First-principles data

GaAs(110), with one OH on each top Ga and one H on each top As, Si atom (in Cl5Si2; bonded to 3 Cl and Si) of the adsorbed product of the step O-H* + Si2Cl6 → O-Si(SiCl3)Cl2* + HCl (SiCl3 = trichlorosilyl), coverage 0.74 per nm²
functional: PBEsol ΔSCF on r2SCAN+rVV10 geometries
remark: not checked against measurements; the surface is metastable, as it has a lower form; the product may have lower forms
Si 2p3/2 XPS chemical shift referenced to the Si atom bonded to Si and 3 Cl in the free Si2Cl6 molecule: -1.29 eV

Ru(0001)-(2×2) with 0.25 ML of O in hcp sites, Si atom (in CH3ClSi; bonded to C and Cl, and to O and Ru of the surface) of reacted SiMeCl3 (split into CH3ClSi (on O and Ru) and 2 × Cl (on Ru)), at a coverage of 0.99/nm²
functional: r2SCAN ΔSCF on r2SCAN+rVV10 geometries
remark: not checked against measurements; other products may be lower
core-level Si 2p3/2 binding-energy shift (relative to Si bonded to C and 3 Cl in gaseous SiMeCl3, after adding the adsorbate-free surface's work function): -3.66 eV
initial-state part of the Si 2p3/2 shift (relative to Si bonded to C and 3 Cl in gaseous SiMeCl3, after adding the adsorbate-free surface's work function): -0.97 eV
final-state (screening) part of the Si 2p3/2 shift (relative to Si bonded to C and 3 Cl in gaseous SiMeCl3, after adding the adsorbate-free surface's work function): -2.69 eV

bare (001) surface of C54-TiSi2, Si atom (bonded to H and 3 N) of intact adsorbed SiH(NMe2)3, at a coverage of 0.64/nm²
functional: r2SCAN ΔSCF on r2SCAN+rVV10 geometries
remark: not checked against measurements; the thin slab distorts; the surface is metastable, as it has a lower form; the hole is probably overscreened in this small cell
core-level Si 2p3/2 binding-energy shift (relative to Si bonded to H and 3 N in gaseous SiH(NMe2)3, after adding the adsorbate-free surface's work function): -0.37 eV
final-state (screening) part of the Si 2p3/2 shift (relative to Si bonded to H and 3 N in gaseous SiH(NMe2)3, after adding the adsorbate-free surface's work function): -1.73 eV

Mo(110) surface with a 1/2 ML (2×1) oxygen overlayer in threefold sites, Si atom (in C8H21N2Si; bonded to H and 2 N, and to O of the surface) of reacted SiH2(NHtBu)2 (split into C8H21N2Si (on O) and H (on Mo)), at a coverage of 0.55/nm²
functional: r2SCAN ΔSCF on r2SCAN+rVV10 geometries
remark: not checked against measurements; other products may be lower
core-level Si 2p3/2 binding-energy shift (relative to Si bonded to 2 H and 2 N in gaseous SiH2(NHtBu)2, after adding the adsorbate-free surface's work function): 0.57 eV
initial-state part of the Si 2p3/2 shift (relative to Si bonded to 2 H and 2 N in gaseous SiH2(NHtBu)2, after adding the adsorbate-free surface's work function): 2.36 eV
final-state (screening) part of the Si 2p3/2 shift (relative to Si bonded to 2 H and 2 N in gaseous SiH2(NHtBu)2, after adding the adsorbate-free surface's work function): -1.79 eV

pristine GaN (10-10) facet, Si atom (bonded to 3 Cl and Si, and to N of the surface) of intact adsorbed Si2Cl6, at a coverage of 1.01/nm²
functional: HSE06 ΔSCF on r2SCAN+rVV10 geometries
remark: not checked against measurements; partly dissociated, with a bond stretched by over 18%; at best metastable, as a reacted form is lower
Si 2p3/2 XPS chemical shift referenced to the Si atom bonded to Si and 3 Cl in the free Si2Cl6 molecule: -1.44 eV

fluorinated bixbyite In2O3(111), with 3.4 bridging F per nm², Si atom (in C3H9Si; bonded to 3 C, and to F of the surface) of reacted SiMe3Cl (split into C3H9FSi (with F from the slab, with no bond to the surface) and Cl (on In)), coverage 0.56 per nm²
functional: PBEsol ΔSCF on r2SCAN+rVV10 geometries
remark: not checked against measurements; other products may be lower
ΔBE(Si 2p3/2) vs. Si bonded to 3 C and 1 Cl in Me3SiCl(g): 0.18 eV

clean, symmetrically dimerized (2×1) diamond(100) surface, Si atom (in C4H12NSi; bonded to N and 2 C, and to C of the surface) of reacted SiMe3(NMe2) (split into C4H12NSi (on C) and CH3 (on C)), at a coverage of 0.99/nm²
functional: r2SCAN ΔSCF on r2SCAN+rVV10 geometries
remark: not checked against measurements; other products may be lower
Si 2p3/2 binding energy shift with respect to Si bound to one N and 3 C in gaseous (dimethylamino)trimethylsilane: 0.53 eV
Si 2p3/2 initial-state CLS relative to the Si bonded to N and 3 C in the free SiMe3(NMe2) molecule: 2.07 eV
screening contribution to the Si 2p3/2 CLS with respect to Si bonded to N and 3 C in SiMe3(NMe2)(g): -1.54 eV

bare monoclinic HfO2(001), Si atom (bonded to 3 H and Si) of intact adsorbed Si2H6, coverage 0.95 per nm²
functional: HSE06 ΔSCF on r2SCAN+rVV10 geometries
remark: not checked against measurements; the surface is metastable, as it has a lower form; at best metastable, as a reacted form is lower; a bond of the surface opens
Si 2p3/2 XPS chemical shift referenced to the Si atom bonded to Si and 3 H in the free Si2H6 molecule: -0.39 eV

bare Al(111), Si atom (bonded to Cl and Si, and to Al of the surface) of intact adsorbed Si2Cl6, coverage 0.91 per nm²
functional: RPBE ΔSCF on r2SCAN+rVV10 geometries
remark: not checked against measurements; partly dissociated, with a bond stretched by over 18%; at best metastable, as a reacted form is lower
vacuum-referenced Si 2p3/2 binding-energy shift (work function of the adsorbate-free surface added) vs. gas-phase Si2Cl6 (Si bonded to 3 Cl and Si): -3.96 eV

bare zinc-blende ZnS(110), Si atom (bonded to N and 3 C) of intact adsorbed SiMe3(NMe2), coverage 0.82 per nm²
functional: HSE06 ΔSCF on r2SCAN+rVV10 geometries
remark: not checked against measurements
Si 2p3/2 binding energy shift with respect to Si bound to one N and 3 C in gaseous (dimethylamino)trimethylsilane: 0.47 eV

Si0.5Ge0.5(100)-(2×1) with the dangling bond of every dimer atom saturated by one H, Si atom (in Cl5Si2; bonded to 3 Cl and Si) of the adsorbed product of the step Si-H* + Si2Cl6 → Si-Si(SiCl3)Cl2* + HCl (SiCl3 = trichlorosilyl), at a coverage of 0.82/nm²
functional: r2SCAN ΔSCF on r2SCAN+rVV10 geometries
remark: not checked against measurements; one random arrangement of the alloy; the product may have lower forms
Si 2p3/2 XPS chemical shift referenced to the Si atom bonded to Si and 3 Cl in the free Si2Cl6 molecule: -1.76 eV
ΔBE_initial-state(Si 2p3/2) vs. Si bonded to 3 Cl and Si in Si2Cl6(g): -0.39 eV
final-state contribution to the Si 2p3/2 core-level shift relative to Si bonded to 3 Cl and Si in gas-phase Si2Cl6: -1.37 eV

4H-SiC (11-20), clean, Si atom (in C2H6ClSi; bonded to 2 C and Cl, and to C of the surface) of reacted SiMe3Cl (split into C2H6ClSi (on C and Si) and CH3 (on Si)), at a coverage of 0.93/nm²
functional: r2SCAN ΔSCF on r2SCAN+rVV10 geometries
remark: not checked against measurements; other products may be lower
ΔBE(Si 2p3/2) vs. Si bonded to 3 C and 1 Cl in Me3SiCl(g): 0.15 eV
initial-state component of the Si 2p3/2 core-level shift (CLS) with respect to Si bonded to 3 C and Cl in the free SiMe3Cl molecule: 1.91 eV
relaxation contribution to the Si 2p3/2 BE shift relative to Si bonded to 3 C and Cl in the free SiMe3Cl molecule: -1.76 eV

bare hexagonal La2O3(0001), Si atom (in SiH3; bonded to 3 H, and to 2 La of the surface) of reacted Si2H6 (split into SiH3 (on O) and SiH3 (on La)), coverage 0.83 per nm²
functional: PBEsol ΔSCF on r2SCAN+rVV10 geometries
remark: not checked against measurements; other products may be lower; a little less sure, as it converged slowly
Si 2p3/2 XPS chemical shift referenced to the Si atom bonded to Si and 3 H in the free Si2H6 molecule: -2.79 eV

β-Si3N4(0001) surface with 6.0 NH2 and 6.0 NH groups per nm², Si atom (in C4H12N2Si; bonded to 2 N, and to N of the surface) of the adsorbed product of the step N-SiH(NMe2)2* + H → N-Si(NMe2)2* + H2 (earlier: SiH(NMe2)3 binds at N-H and loses NMe2 as HNMe2), at a coverage of 0.67/nm²
functional: PBEsol ΔSCF on r2SCAN+rVV10 geometries
remark: not checked against measurements; the product may have lower forms
core-level Si 2p3/2 binding-energy shift relative to Si bonded to H and 3 N in gaseous SiH(NMe2)3: -1.47 eV